{"formula": "interstitial O in amorphous InGaZnO4 of low density (4.75 g/cm³)", "case": "at a site where it rests at charge 0 as a peroxide ion, with O bonded to Ga at 1.86 Å, and O bonded to Zn at 1.97 Å, In at 2.14 Å", "xc": "HISS", "remark": "a learned potential made the glass; not checked against measurements, and a related check on crystals missed; one site in one model", "transition level ε(2−/0) measured down from the CBM [eV]": 1.23, "transition level ε(2−/0) measured from the VBM [eV]": 2.17}